Simulation summary

At the LDA level, Ti3WSi8 [Cm, no. 8] (remark: doubtful: it includes the strain energy of another functional's geometry) shows an E_form of -0.49 eV per atom.
As measured, TiSi2 (orthorhombic, Fddd) has a formation enthalpy of -42.9 kcal/mol. At the LDA level, TiSi2 [Immm] (remark: doubtful: it includes the strain energy of another functional's geometry) shows an E_form of -0.49 eV per atom.